formula & space group & case & experiment & method & remark & result \\
\hline
VRh6Ga & P4/mmm & neutral rhodium vacancy (next to 8 Rh and 4 V), 32-atom cell & - & r2SCAN & - & mean outward displacement of first-shell atoms from the defect site -0.051 Å; largest host-atom relaxation distance 0.076 Å \\
FeGa3 (iron trigallide) & P42/mnm & - & - & PBEsol+DMFT & - & maximum PM-phase persistent d-shell moment 0.027 μ_B; maximum short-time (τ = 0) d-shell moment 1.639 μ_B \\
TaNb2AlB8 & P6/mmm & vanadium incorporated on the tantalum sublattice, 1 in 4 & - & MACE-MPA-0 (machine-learned potential) & - & substitutional energy -0.34 eV \\
ordered Mg0.25Cd0.75Te & P-43m & sulfur incorporated on the tellurium sublattice, 1 in 16 & - & r2SCAN & - & substitutional energy -0.48 eV \\
Mg2Al2Se5 & P-3m1 & zinc incorporated on the aluminum sublattice, 1 in 8 & - & MS1 & doubtful: the moment doesn't fit the electron count, so bands are partly filled on this k-mesh & total magnetic moment per cell 0.776 μ_B; max. atomic spin moment m_s 0.148 μ_B \\
SrCaYAgSe4 & P2/m & - & - & r2SCAN & - & direction-averaged hole mass m_h (harmonic mean) 0.590 m0; Voigt–Reuss–Hill shear modulus 27.28 GPa; isotropic Young's modulus in the Voigt–Reuss–Hill (VRH) scheme 70.38 GPa; excess enthalpy over a mechanical mixture of P2/m Ca2YAgSe4 and P2/m Sr2YAgSe4 -11.48 meV/atom; isotropic Poisson ratio (VRH) 0.290; isotropic aggregate V_P 4.277 km/s \\
B4Si4Ge4AsP3 & P-4 & - & - & PBEsol & - & average volume per atom 16.1 A^3/atom \\
B2 ruthenium monoaluminide & Pm-3m & - & - & PBEsol & - & electronic density of states near the Fermi level (within about 0.4 eV) 0.745 states/eV per atom \\
TiTa2W8 & C2/m & (001) surface, 13.7 Å film & - & PBEsol & - & specific surface energy 3.84 J/m2 \\
W2IrRh & I4/mmm & neutral antisite tungsten on the rhodium sublattice, 32-atom cell & - & PBEsol & - & electronic density of states near the Fermi level (within about 0.4 eV) 0.565 states/eV per atom \\
SnGe2SiO8 & Cmmm & neutral germanium vacancy, 24-atom cell & - & r2SCAN & - & mean outward displacement of first-shell atoms from the defect site 0.112 Å; largest host-atom relaxation distance 0.165 Å \\
Ti2Co & - & film with its surfaces parallel to the (001) planes, about 10 Å thick ({100} on the underlying cubic axes) & - & PBEsol & - & electronic density of states near the Fermi level (within about 0.2 eV) 1.393 states/eV per atom; max. atomic spin moment m_s 0.000 μ_B \\
ordered GaP0.75As0.25 & R3m & - & GaP0.75As0.25 (alloy, F-43m): band gap = 2.12 eV (300 K, indirect, single-crystal epitaxial film, optical measurement) & TASK & - & calculated maximum gap around the Fermi energy 2.160 eV; calculated energy gap between occupied and unoccupied states 2.160 eV \\
BaPtBi & P-6m2 & neutral hydrogen interstitial, 24-atom cell & - & r²SCAN+D3(BJ)-ATM+SOC & - & electronic density of states near the Fermi level (within about 0.4 eV) 0.571 states/eV per atom \\
L12 Pt3In & Pm-3m & vanadium incorporated on the indium sublattice, 1 in 8 & - & r²SCAN+SOC & - & substitutional energy -0.68 eV \\
Ta2Ti3C5 & Immm & (010) surface, 8.7 Å film & - & PBEsol & - & work function Φ 3.98 eV \\
Mg2SeI2 & - & antimony incorporated on the selenium sublattice in a sheet, 1 in 7 & - & vdW-DF2 & - & E_vac − E_CBM 5.37 eV \\
Zr3Se4Te2 & - & freestanding sheet & - & r²SCAN+SOC & - & E_vac − E_VBM 5.17 eV \\
PdAu2Ag5 & Pbam & - & - & LAK & doubtful: it includes the strain energy of another functional's geometry & ΔH_f -0.04 eV atom⁻¹ \\
(11-20) Fe6Co surface & R-3 & 15.7 Å film & - & LDA & - & electronic density of states near the Fermi level (within about 0.2 eV) 1.014 states/eV per atom; spin polarisation near the Fermi level 2.98 %; max. atomic spin moment m_s 2.808 μ_B \\
(010) Sr2GaSbP surface & P21/m & 6.6 Å film & - & HSE06 & - & work function Φ 3.63 eV \\
CaAg2TeSe4 & Imma & - & - & r²SCAN+D3(BJ)-ATM & - & electronic density of states near the Fermi level (within about 0.4 eV) 0.370 states/eV per atom \\
CsLaMnCl6 & P312 & indium incorporated on the manganese sublattice, 1 in 6 & - & HISS & doubtful & calculated maximum gap around the Fermi energy 2.465 eV \\
Sc3As2Se & Immm & - & - & HSE06 & doubtful: it includes the strain energy of another functional's geometry & ΔH_f -1.72 eV atom⁻¹ \\